Calculated properties

ωB97M-V//r2SCAN+rVV10 predicts that dichlorobis(cyclopentadienyl)hafnium adsorbed on amorphous SiO<sub>2</sub> with 4.1×10¹⁴ OH/cm² (1.45 nm² supercell) (remark: not checked against measurements; one patch of a glass that a learned potential made; the reference surface relaxed to a lower form; the slab has a lower form) has a molecular adsorption energy (negative if bound) of -1.39 eV.